First-principles data

| formula | case | theory | remark | result |
|---|---|---|---|---|
| gas-phase oxidative addition Ru(C2H5)Cp(CO) + SiH2Cl2 → RuH(SiHCl2)(C2H5)Cp(CO) | - | ωB97X-D3(BJ) | - | q_Hirshfeld(Ru) in the first reactant 0.29 e; length of the reacting Si–H bond in the second reactant 1.47 angstrom; Mayer bond order in reactant 2 of the Si–H bond involved in the reaction 0.94; Si Hirshfeld charge (reactant 2) 0.35 e |
| a-Si3N4 with an areal density of 4.3 per nm² for NH2 and 4.3 per nm² for NH | reaction Ru(dmbd)(CO)3 → RuC9H10O3(NH2)* (in which the surface's Si-N bond parts, with what it took from the surface in brackets; Ru(dmbd)(CO)3 = tricarbonyl(2,3-dimethylbutadiene)ruthenium) at a full inhibitor layer of acetylacetone (enol) (bound by Hacac + NH2* → C5H7O2* + NH3; 3.4 per nm²), less one molecule per cell,, lateral cell area: 1.16 nm² | r2SCAN+rVV10 | one patch of a glass that a learned potential made; the slab has a lower form | Bader charge on the reacting Si atom in the transition state 3.07 e; Bader charge on the reacting N atom in the transition state -1.37 e; Bader charge on the reacting C atom in the transition state 1.04 e; Bader charge on the reacting O atom in the transition state -1.41 e |
| coincidence interface of tetragonal MoSi2(110) with N-terminated WC-type TaN(0001) | 4:9 coincidence cell, rotation angle 0.1°, TaN strained by 2.8% and 2.5% | r²SCAN | an idealized interface | shortest Mo-N distance across the interface 2.06 angstrom; shortest Mo-Ta distance across the interface 2.85 angstrom; shortest Si-N distance across the interface 1.71 angstrom; shortest Si-Ta distance across the interface 2.56 angstrom |
| fourth transition state in the aqueous cleavage of the Si-O bond of Si(OSiH3)F2-OSiH3 (a cluster model of SiO2) by NH3 | 3 further explicit waters, etchant at 1 mol/L, associative path; at this point: Si-O breaks | B3LYP-D4/C-PCM | - | interatomic distance r(Si-O) for the bond to the departing group 2.776 angstrom; imaginary frequency magnitude 48 cm-1 |